DFT results

A surface O atom (bonded to Si, and to Hf of the adsorbate; 0.3 Å below the adsorbate-free surface's top heavy atom) beside the adsorbed product of the step O-HfCl3* + Me2NNH2 → O-HfCl2(NHNMe2)* + HCl (earlier: HfCl4 binds at O-H and loses Cl as HCl) on α-cristobalite SiO$_{2}$(101) slab with single (Q3) silanols at a coverage of 4.9 nm⁻² (adsorbed at an areal density of 0.61/nm²) was studied in r2SCAN+rVV10 (remark: the product may have lower forms), where its O–Si bond length equals 1.60 Å and its r(O_surf–Hf_ads) equals 1.95 Å.